Calculated properties

YAgSnS3 (Pnma) was studied in r²SCAN, where its calculated minimum direct band gap equals 1.88 eV and its bandgap calculated with spin–orbit coupling (SOC) equals 1.84 eV.
Ag6Zn6Bi (Immm) was studied in r²SCAN, where its imaginary dielectric function ε_2 (interband only) at 0.5 eV equals 54, its imaginary dielectric function ε_2 (interband only) at 0.75 eV equals 52, its imaginary dielectric function ε_2 (interband only) at 1 eV equals 40, its imaginary dielectric function ε_2 (interband only) at 1.25 eV equals 53, its imaginary dielectric function ε_2 (interband only) at 1.5 eV equals 51 and its imaginary dielectric function ε_2 (interband only) at 2 eV equals 37.
Within r²SCAN, Zr6Sb2P (P-62m) is found to have a d_NN(Zr–P) of 2.66 Å and a d_NN(Zr–Sb) of 2.94 Å.
SrNb(BO3)2 (P-1) was studied in r²SCAN, where its energy above the convex hull equals 71 meV/atom, its cohesion energy equals 6.60 eV per atom and its ρ_calc equals 4.14 g/cc.
MgCrN2 (P63/mmc) was studied in r²SCAN, where its second-order elastic constant C11 equals 453 GPa, its second-order elastic constant C12 equals 72.8 GPa, its second-order elastic constant C13 equals 71.2 GPa, its second-order elastic constant C33 equals 576 GPa and its second-order elastic constant C44 equals 185 GPa.
Sr2Ag4SnGe3 (P-4m2) was studied in r²SCAN, where its reflectivity (450 nm) equals 33 %, its reflectivity (550 nm) equals 45 %, its reflectivity (633 nm) equals 62 % and its reflectivity (650 nm) equals 65 %.
Within r²SCAN, LaCu3P2 (C2/m) is found to have a La 5d partial density of states at the Fermi level per eV per La atom of 0.27, a La 4f partial density of states at the Fermi level per eV per La atom of 0.053, a Cu 3d partial density of states at the Fermi level per eV per Cu atom of 0.041 and a P 3p partial density of states at the Fermi level per eV per P atom of 0.11.
Within HSE, NaV(SO4)2 (R-3) is found to have a calculated minimum direct band gap of 3.51 eV.
Mg2PtAu (P4/mmm) was studied in r²SCAN, where its density of states at the Fermi energy including spin-orbit interaction equals 0.27 per eV per atom.
LiHgBr3 (Cmc21) was studied in r2SCAN+rVV10 shifted to the HSE06 gap, where its index of refraction for a-polarized light (589 nm) equals 2.06, its refractive index for 589 nm light polarised parallel to the b-axis equals 2.08 and its index of refraction along c at a wavelength of 589 nm equals 2.25.
Within r2SCAN+U, BiCoVO5 (P-1) is found to have a second-order elastic constant C45 of 22.4 GPa, a second-order elastic constant C46 of 0.9 GPa and a second-order elastic constant C56 of 6.1 GPa.
Na3GaH6 (Cmc21) was studied in r²SCAN, where its formation energy from the elements equals -0.16 eV per atom.